{"formula": "a free-standing (111) film of 5 cation layers cut from polar orthorhombic (Pca21) Hf0.5Zr0.5O2", "case": "polar axis c, Hf and Zr in alternate planes, with 1 × (O replaced by N on the positive face and O replaced by F on the negative face) per 45 Å² cell", "xc": "r2SCAN+rVV10", "remark": "not checked against measurements", "surface stress along the cell's 7.14 Å edge (positive if tensile) [N/m]": 3.84, "surface stress perpendicular to the cell's 7.14 Å edge (positive if tensile) [N/m]": 3.37, "magnitude of the shear surface stress along the cell's 7.14 Å edge [N/m]": 0.37}